{"formula": "CsTlZn2Sb2", "sg": "P-3m1", "case": "neutral Zn vacancy, 24-atom cell", "xc": "DD-r2SCANH", "remark": "doubtful", "computed widest gap in the density of states around EF [eV]": 0.487, "computed HOMO-LUMO gap [eV]": 0.000, "total spin magnetic moment of the cell [Bohr magnetons]": 0.500, "largest atomic spin magnetic moment [Bohr magnetons]": 0.189}
{"formula": "YZnFeO6", "sg": "P312, trigonal", "xc": "SevenNet-l3i5 (machine-learned potential)", "bulk modulus [GPa]": 109}